Calculated properties

Formula, Symmetry, System, Method, Remark, Result
zinc-blende GaAs, F-43m, "As on Ga's site next to N on As's site, charge 0", r2SCAN meta-GGA, such values missed their lab check; one k-point can split like atoms by about 0.3 eV, "ΔEB(As 3d) w.r.t. perfect bulk (initial-state approx., 1 atom, 1.5 Å from defect center) 1.07 eV; mean initial-state As 3d binding energy shift of 3 atoms at 3.4 Å from the defect centre, relative to the pristine crystal 0.42 eV; mean initial-state As 3d binding energy shift of 5 atoms at 3.9 Å from the defect centre, relative to the pristine crystal -0.02 eV; mean initial-state As 3d binding energy shift of 3 atoms at 4.8 Å from the defect centre, relative to the pristine crystal -0.17 eV"
CuAu-I ordered In0.5Ga0.5As, #115, "C(As) center, ordered model with indium and gallium on alternate (001) planes (actual alloy mostly disordered), defect charge -1", r2SCAN meta-GGA, such values missed their lab check; one k-point can split like atoms by about 0.3 eV, "mean initial-state As 3d binding energy shift of 4 atoms at 3.9 Å from the defect centre, relative to the pristine crystal -0.26 eV; mean initial-state As 3d binding energy shift of 2 atoms at 4.0 Å from the defect centre, relative to the pristine crystal -0.27 eV; mean initial-state As 3d binding energy shift of 2 atoms at 4.1 Å from the defect centre, relative to the pristine crystal -0.24 eV; mean initial-state As 3d binding energy shift of 3 atoms at 4.3 Å from the defect centre, relative to the pristine crystal -0.25 eV"